First-principles data

At the RPBE//PBE0-D3(BJ) level, the gas-phase reaction CH3NC(CH3)NCO → CH3NC(CH3)N + CO (remark: not checked against measurements; a species has a lower, rearranged form) shows an enthalpy of reaction at 298 K of 308.8 kJ/mol.

At the RPBE on rescaled r2SCAN geometries level, Br trapped at a vacancy of Al in copper dialuminide in I4/mcm (remark: not checked against measurements; the small cell strains the interstitial, raising its energy) shows a log10 of the vacancy-to-host-atom ratio at which half of the bromine is trapped at 100 °C of -26.2, a log10 of the vacancy-to-host-atom ratio at which half of the bromine is trapped at 400 °C of -15.0 and a log10 of the vacancy-to-host-atom ratio at which half of the bromine is trapped at 800 °C of -9.9.